Computed values

At the WC level, triclinic bismuth tantalate (BiTaO4) [P-1, #2] (remark: doubtful: it includes the strain energy of another functional's geometry) shows a formation energy from the elements of -2.3 eV per atom.